First-principles data

* layered hexagonal (held flat) GaN with Be on 16.7% of the cation sites and Si on 16.7% of the cation sites, stress-free, one quasi-random Ga32Be8Si8N48 cell: r2SCAN+rVV10 volume per cation site 20.59 Å3, c/a 1.469